crystal & space group & case & functional & remark & result \\
\hline
(101) surface of α-cristobalite SiO₂ with 4.9 Q³ silanols/nm² & - & band of the Hf-O stretch of OH bonded to Hf (mixed with the motion of the slab's own bonds; the highest in wavenumber of 3 such; one mode per cell) at the reacting site before the step Hf-O-H* + InMe3 → Hf-O-InMe2* + CH4 (earlier: HfCl4 binds at O-H and loses Cl as HCl, then H2O replaces the grafted group's Cl with OH, releasing HCl (three times)), cell area 1.6 nm² & PBEsol & such values missed their lab check in r2SCAN+rVV10; less sure, as it couples to atoms that were held & harmonic vibrational wavenumber ν̃ 698 1/cm \\
OH-terminated α-Al₂O₃(0001) with 15.3 bridging OH nm⁻² & - & band of the rock of CH2 bonded to two C (the higher in wavenumber of 2 such; one mode per cell) at the reacting site after the step Ru(chd)(CO)3 → Ru(chd)(CO)2* + CO (chd = 1,3-cyclohexadiene), cell area 1.4 nm² & PBEsol & not checked against measurements; the product may have lower forms & absolute IR intensity A per cell (E-field perpendicular to the surface) 0.2 km/mol \\
gaseous MnBr(CO) & - & name: bromo(carbonyl)manganese & G0W0@ωB97X-D3(BJ)//ωB97X-D3(BJ) & not checked against measurements & binding energy of occupied level 1 counted down from the HOMO, degenerate levels counted once 7.4 eV; binding energy of occupied level 2 counted down from the HOMO, degenerate levels counted once 9.8 eV; binding energy of occupied level 3 counted down from the HOMO, degenerate levels counted once 10.0 eV; binding energy of occupied level 4 counted down from the HOMO, degenerate levels counted once 10.3 eV; binding energy of occupied level 5 counted down from the HOMO, degenerate levels counted once 10.3 eV; binding energy of occupied level 6 counted down from the HOMO, degenerate levels counted once 10.4 eV \\
zinc-blende GaP & F-43m & Ga on P's site, charge -1, spin 1/2, about Cs symmetry, nucleus: Ga with 3 P at 2.35 to 2.37 Å and 1 Ga at 2.52 Å, 2.52 Å from the atom with the most spin & HSE06 & - & local spin population from Voronoi analysis 0.258 electrons; site-projected net spin of s character (PAW sphere) 0.044 electrons; local p-channel spin population (PAW-sphere projection) 0.189 electrons; Nd↑ − Nd↓ in the atom's PAW sphere 0.013 electrons \\
a bilayer of MoSiGeN4 (N-Si-N-Mo-N-Ge-N from the bottom) in AbBcBbA CbBaBbC stacking & - & sites lettered from the bottom, anions in capitals & rev-vdW-DF2 & not checked against measurements & energy relative to the AbBcBbA BaAcAaB stacking 38.93 meV per unit cell; interlayer separation measured between the facing planes of atoms 3.062 Å; electrostatic potential jump from the vacuum below to the vacuum above -1036.9 mV; interlayer shear frequency ωS in the rigid-layer model 9.1 1/cm; rigid-layer breathing mode frequency 27.2 1/cm \\
4H-carborundum & P6₃mc & Cl-for-C substitution adjacent to a B-for-C substitution, 4H polytype, charge -1, spin 1/2, on the hexagonal site of C and the quasi-cubic site of C, about C1 symmetry, nucleus: Si with 4 C at 1.89 to 1.90 Å and 1 Si at 2.65 Å, 2.65 Å from the atom with the most spin & DD-PBE0 on HSE06 geometries & - & local spin population from Voronoi analysis 0.056 electrons \\
non-crystalline In–Ga–Zn oxide with [In]:[Ga]:[Zn] = 10:1:1 & - & O atom (of a hydroxyl; neighbours Zn at 2.05 Å (which has 5 O), In at 2.26 Å (6 O), In at 2.27 Å (6 O); H at 0.968 Å; 0.97 Å from the defect) at interstitial H (charge +1; as a hydroxyl; nearest metals Zn at 2.5 Å, In at 2.7 Å, In at 2.8 Å, In at 2.8 Å and In at 3.4 Å), 1 eV line broadening, absolute energy scale set by the measured peak of ZnO & r2SCAN with a full core hole & such values missed their lab check; a learned potential made the glass & O K-edge onset energy (σ = 0.25 Mb) 533.24 eV; centroid energy of the O K-edge absorption spectrum between 528 and 548 eV 539.16 eV; O K-edge XAS peak position (1st of 2 peaks) 536.1 eV; energy of the 2nd of 2 maxima in the oxygen K-edge X-ray absorption spectrum 539.4 eV \\
amorphous In-Ga-Zn oxide (In:Ga:Zn = 1:3:6) & - & O atom (bonded to 2 In and 2 Zn; 2.52 Å from the defect) at an O vacancy holding two H (charge 0; as two H on metals; the missing O was bonded to 1 Ga and 3 Zn; nearest metals Ga at 1.6 Å, Zn at 2.1 Å, Zn at 2.2 Å, Zn at 2.7 Å and Zn at 3.4 Å) & r²SCAN & not checked against measurements; a learned potential made the glass; with the core hole its sign may differ & initial-state oxygen 1s core-electron binding energy minus its mean value in the film without defects -0.19 eV; initial-state O 1s core-level binding energy shift relative to the same atom in the defect-free structure -0.11 eV \\
Si₀.₅Ge₀.₅ biaxially strained to match the underlying Si(001) substrate & - & Ge atom (bonded to 2 Si at 2.40 to 2.41 Å and 2 Ge at 2.43 to 2.44 Å; 3.9 Å from the defect's centre; 4.9 Å into the Si0.5Ge0.5 from the interface) at a Si vacancy (charge -1; spin moment 1 μB; 2.1 Å into the Si0.5Ge0.5 from the interface) in a stack & HSE06 & one small model of the interface & q_Ge (IAO, ground state) -0.06 e \\
adsorbate-free W(110) & - & one impact of a neutral 5 eV H atom, at normal incidence, lateral offsets 0.87 Å from W at the top and 0.84 Å from W 2.1 Å down from the top, surface at 0 K, at F_max on the projectile & r²SCAN & not checked against measurements; one trajectory, not a mean; leaves out the loss to the electrons, which may be larger & PE vs. resting slab + distant projectile 1.35 eV \\
argutite (germanium(IV) oxide) & - & Mn-for-Ge substitution, charge 0, spin 3/2, about D2h symmetry, nucleus: Ge with 6 O at 1.87 to 1.91 Å, 2.87 Å from the atom with the most spin, mean of 2 alike & PBEsol on HSE06 geometries & - & ⁷³Ge quadrupolar coupling constant 15.4 MHz; local spin population from Voronoi analysis 0.008 electrons \\
non-crystalline In–Ga–Zn oxide with [In]:[Ga]:[Zn] = 1:3:2 & - & O atom (bonded to 1 Ga and 2 Zn; 2.31 Å from the defect) at an O vacancy with one H 2.6 Å away (charge -1; as H on metal; the missing O was bonded to 1 Ga and 3 Zn; the metals nearest to the vacant site are Ga at 1.5 Å, Zn at 1.7 Å, Zn at 1.8 Å, Zn at 3.0 Å and Ga at 3.3 Å) & HSE06 on r2SCAN geometries & such values missed their lab check; a learned potential made the glass; metals trap two of the electrons, and in HSE06 such forms are almost never as stable as charge +1 & ¹⁷O QCC (C_Q) 4.86 MHz \\
the gas-phase dissociative ionization e⁻ + SiEt(OMe)3 → SiEt(OMe)2 + OCH3⁺ (rearranged) + 2 e⁻ & - & - & CCSD(T)//ωB97X-D3(BJ) & not checked against measurements & reaction threshold energy from thermochemistry at 0 K 12.47 eV \\
Ge(110), with one H on each top Ge atom & - & etch step (*Ge)(*GeH)2GeH + H(g) → Ge-H-Ge, with the radical bridging the two atoms whose bond has parted (H• breaking the Ge-Ge chain bond), 1.36 nm² cell & RPBE//r2SCAN+rVV10 & not checked against measurements & ΔE (separated reactants → product) -0.36 eV \\
gaseous SiHF2Cl & - & name: chlorodifluorosilane & G0W0@ωB97X-D3(BJ)//ωB97X-D3(BJ) & - & binding energy of occupied level 1 counted down from the HOMO, degenerate levels counted once 13.0 eV; binding energy of occupied level 2 counted down from the HOMO, degenerate levels counted once 13.1 eV; binding energy of occupied level 3 counted down from the HOMO, degenerate levels counted once 14.1 eV; binding energy of occupied level 4 counted down from the HOMO, degenerate levels counted once 15.8 eV; binding energy of occupied level 5 counted down from the HOMO, degenerate levels counted once 16.1 eV; binding energy of occupied level 6 counted down from the HOMO, degenerate levels counted once 16.5 eV \\
HfN & Fm-3m & free-standing 0.45 nm thick (100) film, 2 atomic layers, 300 K, current along [011] & PBEsol + non-self-consistent spin-orbit coupling on rescaled r2SCAN geometries & not checked against measurements & ballistic electrical conductance per unit width with a rigid -0.2 eV shift of the Fermi level 7.21 G₀/nm; ballistic electrical conductance per unit width with a rigid -0.1 eV shift of the Fermi level 7.64 G₀/nm; ballistic electrical conductance per unit width with a rigid +0.1 eV shift of the Fermi level 7.29 G₀/nm; ballistic electrical conductance per unit width with a rigid +0.2 eV shift of the Fermi level 7.11 G₀/nm \\
the gas-phase ligand exchange VCl4 + Al(N(CH3)2)3 → V(N(CH3)2)Cl3 + Al(N(CH3)2)2Cl & - & - & ωB97X-D3(BJ) & - & reaction entropy ΔSr (298 K, 1 bar) 36.6 J/(mol K); zero-point energy correction to the reaction enthalpy 1.0 kJ/mol \\
CH₃OH on Cp-precovered Ru(0001) (1.3 Cp/nm²) & - & surface cell area 1.59 nm² & rev-vdW-DF2 & this method missed its lab check on clean surfaces & chemisorption or physisorption energy (negative if bound) -0.68 eV \\
SiH₃N(CH₃)₂(ads) → SiH₂N(CH₃)₂(ads) + H(ads) on CoSi₂(111) (Si termination, Co precoverage 5.4 nm⁻²) & - & surface cell area 1.12 nm² & rev-vdW-DF2 & this method missed its lab check on clean surfaces' barriers; an adsorbed state may be short-lived; it may split as it lands; no saddle was found on the path & ΔE_max of the proposed path vs. adsorbed reactant 0.00 eV \\
ferroelectric orthorhombic hafnium(IV) oxide & - & N-for-O substitution, O site surrounded by 4 Hf atoms averaging 2.18 Å away, m_tot(q = +7) = 0 μB, m_tot(q = +6) = 1 μB & DD-r2SCAN & it has rearranged away from the named sites; a lower electronic state was found; one charge is never the lowest (negative U); an unsure charge correction; the carrier changes its orbital on the way; one vibration describes it poorly; a lower structure may be missing; such barriers missed their lab check, and real ones can be far lower & Eb (Marcus), electron capture, q = +7 0.26 eV; hole capture barrier Eb (classical, CCD, initial charge state q = +6) 0.34 eV; Marcus-theory energy barrier to hole capture, initial charge +6 0.24 eV \\
amorphous Si3N4 with 4.3 NH2 and 4.3 NH per nm² & - & reaction NH2* + H2S → SH* + NH3 (surface group's replacement), 1.16 nm² cell & RPBE//r2SCAN+rVV10 & not checked against measurements; its edge-sharing tetrahedra may be unusually reactive; one patch of a glass that a learned potential made; the by-product is still bonded & reaction energy ΔEr before product desorption, referenced to the separated reactants 0.83 eV \\
diamond cubic elemental silicon & Fd3̄m & S substitutional adjacent to a Pt substitutional, charge +1, spin 1/2, about C1 symmetry, nucleus: S with 3 Si at 2.33 Å and 1 Pt at 2.45 Å, part of the defect, 2.45 Å from the atom with the most spin & r2SCAN on HSE06 geometries & - & CQ(³³S) 15.5 MHz; local spin population from Voronoi analysis 0.020 electrons \\
Rh(C2H4)2(acac) adsorbed on Rh(111) precovered with 1.3 acac per nm² & - & 1.57 nm² cell, acac: acetylacetonate & RPBE//rev-vdW-DF2 & the same calculation in rev-vdW-DF2 missed its lab check on clean surfaces; it may split as it lands & ΔΔE_ads vs. clean surface (positive = weaker binding) 0.59 eV \\
amorphous In-Ga mixed oxide with a molar In-to-Ga ratio of 1:2 & - & O atom (bonded to 1 In and 2 Ga at 1.90 to 2.09 Å), quenched sample no. 8, free of defects & HSE06 on r2SCAN geometries & such values missed their lab check; a learned potential made the glass & ¹⁷O QCC (C_Q) 5.10 MHz \\
Ca-Ge co-doped wurtzite GaN with 25% Ca and 25% Ge on the cation sites & - & 0 GPa, one Ga₂₄Ca₁₂Ge₁₂N₄₈ quasirandom supercell, spatially uniform +P to −P switching through P6_3/mmc & r2SCAN+rVV10 & - & anion switching displacement relative to the cations (mean) 1.231 Å; mean effective charge of an anion over its switching displacement -3.03 e \\
tetragonal BaTiO3 & P4mm & Nb on Ba's site, with the pure elements as reservoirs & HSE06 & the perfect host is probably unstable at 0 K; a hybrid suits this metal reservoir poorly; not checked against measurements & defect formation energy at mid-gap 0.31 eV; equilibrium charge state for a mid-gap Fermi level 3 e; energy of formation for net charge +3 with the electron chemical potential at the VBM -4.71 eV; energy of formation for net charge +2 with the electron chemical potential at the VBM -2.29 eV; energy of formation for net charge +1 with the electron chemical potential at the VBM 1.00 eV \\
Si–Si bond scission by HF₂⁻ in water for the silicon model cluster Si(OH)₃–SiH₂SiH₃ & - & 3 additional explicit H₂O, etchant at 1 mol L⁻¹, associative reaction path & r2SCAN-D4/SMD//B3LYP-D4 & this method missed its lab check & relative Gibbs energy of the pre-reactive complex (25 °C, separated reactants as zero) 0.5 kJ/mol; G(TS1) − G(separated reactants) for Si–F formation at 25 °C 47.7 kJ/mol; Gibbs free energy change for forming the intermediate adduct from the separated reactants at 25 °C 19.7 kJ/mol; ΔG‡ measured from the separated reactants at 25 °C (TS2: Si–Si scission and H transfer) 46.5 kJ/mol; ΔGPC relative to isolated reactants (T = 25 °C) -111.1 kJ/mol \\
amorphous Ga-Zn mixed oxide with a molar Ga-to-Zn ratio of 1:5 & - & O atom (neighbours Zn at 1.77 Å (which has 2 O), Zn at 1.91 Å (4 O), Zn at 1.92 Å (4 O); 3.07 Å from the defect) at an O vacancy (charge +2; the missing O was bonded to 1 Ga and 2 Zn; nearest metals Ga at 1.8 Å, Zn at 2.1 Å, Zn at 2.5 Å, Zn at 3.2 Å and Zn at 3.6 Å), 1 eV line broadening, absolute energy scale set by the measured peak of ZnO & r2SCAN with a full core hole & such values missed their lab check; a learned potential made the glass & O K-edge onset energy (σ = 0.25 Mb) 531.23 eV; centroid energy of the O K-edge absorption spectrum between 528 and 548 eV 538.85 eV; O K-edge XAS peak position (1st of 4 peaks) 533.2 eV; energy of the 2nd of 4 maxima in the oxygen K-edge X-ray absorption spectrum 537.0 eV; energy position of peak 3 of 4 in the O K-edge absorption spectrum 545.2 eV; position of the 4th of 4 absorption peaks at the O K edge 547.4 eV \\
SiHCl₃ on Ni/Si-terminated NiSi(111) with 6.9 preadsorbed Cl atoms/nm² & - & surface cell area 1.16 nm² & optB88-vdW//rev-vdW-DF2 & the same calculation in rev-vdW-DF2 missed its lab check on clean surfaces & chemisorption or physisorption energy (negative if bound) -0.52 eV; ΔΔE_ads vs. clean surface (positive = weaker binding) -0.02 eV \\
decomposition of adsorbed Co(CH₂CHCH₂)(CO)₃ to adsorbed Co(CH₂CHCH₂)(CO)₂ and adsorbed CO on the Co(0001) surface & - & - & rev-vdW-DF2 & this method missed its lab check; a ligand is bound by another atom than usual; it probably has a faster way to split; the saddle is mainly another motion than the bond's breaking & transition-state energy relative to the adsorbed reactant 0.16 eV \\
trimolybdenum silicide & Pm3̄n & Al interstitial migration & r²SCAN & - & QTAIM (Bader) net atomic charge of Al at the saddle point 1.63 e; local magnetic moment on Al in the transition state 0 μ_B; relaxation volume at the saddle point 22.1 Å^3; shortest Al-Si interatomic distance at the saddle point 2.15 Å; shortest Al-Mo interatomic distance at the saddle point 2.31 Å \\
otherwise H-covered Ge(001) with a (2×1) reconstruction & - & reaction CH3* + H* → CH4(g) (recombinative desorption) at neighbouring atoms of two dimers in one row (Ge-CH3 and Sn-H), 2.56 nm² surface cell & RPBE//r2SCAN+rVV10 & r2SCAN+rVV10 missed its lab check on barriers & Ea 2.01 eV; barrier for the back reaction of the adsorbed products 1.77 eV \\